1. SrMnP [P4/nmm], neutral interstitial oxygen atom ($\mathrm{O_{i}}$), calculated in a cell of 24 atoms: HSE06 hybrid DFT density of states within about 0.4 eV of the Fermi energy 0.302 states/eV per atom, spin polarization ratio near the Fermi energy -12.15 %, total spin magnetic moment of the cell 18.04 Bohr magnetons, maximum local spin moment 3.073 Bohr magnetons